Computed values

compound & symmetry & system & theory & remark & result \\
\hline
InLu$_{2}$Pd$_{2}$ & - & (100)-oriented film, film thickness ~8 Å, plane indexed on the ordered lattice, Sc replacing the outermost Lu atoms & r2SCAN meta-GGA & doubtful & electronic DOS in a window of about ±0.2 eV centered on the Fermi energy 0.597 states/eV per atom \\
tetragonal CuNiZn$_{2}$ & P4/mmm & (110)-oriented surface, t$_{film}$ = 7.7 Å & DFT (PBE) & - & electronic DOS in a window of about ±0.2 eV centered on the Fermi energy 0.409 states/eV per atom \\
tetragonal NbH (niobium monohydride) & I4/mmm & - & DFT (PBE) & - & electronic DOS in a window of about ±0.2 eV centered on the Fermi energy 0.530 states/eV per atom; average electron speed at the Fermi level 4.762 10⁵ m/s \\
WMo2Ge4Si2 & C2/m & (001) surface, 6.2 Å film & DFT (PBEsol) & - & electronic DOS in a window of about ±0.2 eV centered on the Fermi energy 0.677 states/eV per atom \\
HfTiSi4 & C2/m & (001) surface, 6.4 Å film & DFT (PBEsol) & - & electronic DOS in a window of about ±0.2 eV centered on the Fermi energy 0.401 states/eV per atom \\
trigonal Ag$_{2}$In$_{3}$ & P$\bar{3}$m1 & (0001)-oriented surface, t$_{film}$ = 5.8 Å & DFT (PBEsol) & doubtful & electronic DOS in a window of about ±0.2 eV centered on the Fermi energy 0.257 states/eV per atom \\
rhombohedral C$_{2}$VZr & R$\bar{3}$m & (10$\bar{1}$0)-oriented surface, t$_{film}$ = 5.4 Å & DFT (PBEsol) & - & electronic DOS in a window of about ±0.2 eV centered on the Fermi energy 0.530 states/eV per atom \\
Re3Ir & I4/mmm & (100) surface, 7.7 Å film & r²SCAN+rVV10 & - & electronic DOS in a window of about ±0.2 eV centered on the Fermi energy 0.939 states/eV per atom \\
fluorite-type Al$_{2}$Cu & - & (111)-oriented surface, t$_{film}$ = 9.9 Å & DFT-LDA & - & electronic DOS in a window of about ±0.2 eV centered on the Fermi energy 0.503 states/eV per atom \\
monoclinic BrC$_{2}$IY$_{2}$ & Cm & ultrathin sheet, 2-layer & DFT-LDA & - & electronic DOS in a window of about ±0.2 eV centered on the Fermi energy 0.278 states/eV per atom \\
cubic AuCdSb & F$\bar{4}$3m & - & DFT (PBEsol) & - & electronic DOS in a window of about ±0.2 eV centered on the Fermi energy 0.307 states/eV per atom; average electron speed at the Fermi level 8.931 10⁵ m/s \\
orthorhombic Ge$_{2}$NiPt & Pmc2$_{1}$ & (010)-oriented surface, t$_{film}$ = 12.1 Å & DFT (PBE) & - & electronic DOS in a window of about ±0.2 eV centered on the Fermi energy 0.562 states/eV per atom \\
orthorhombic NbW & Cmmm & (010)-oriented surface, t$_{film}$ = 6.8 Å & DFT (PBE) & doubtful & electronic DOS in a window of about ±0.2 eV centered on the Fermi energy 0.950 states/eV per atom \\
orthorhombic ordered PdSn$_{0.5}$Ge$_{0.5}$ & Pmn2$_{1}$ & (100)-oriented surface, t$_{film}$ = 7.1 Å & DFT (PBEsol) & doubtful & electronic DOS in a window of about ±0.2 eV centered on the Fermi energy 0.414 states/eV per atom \\
rhombohedral VCl$_{3}$ (vanadium(III) chloride) & R$\bar{3}$ & - & PBE+D3(BJ) & - & electronic DOS in a window of about ±0.2 eV centered on the Fermi energy 0.946 states/eV per atom; DOS spin polarization near E$_{F}$ 100 %; maximum site-projected spin moment 1.851 Bohr magnetons \\
3R-calcium disilicide & - & (10$\bar{1}$1)-oriented surface, t$_{film}$ = 19.4 Å & DFT (PBEsol) & - & electronic DOS in a window of about ±0.2 eV centered on the Fermi energy 0.348 states/eV per atom \\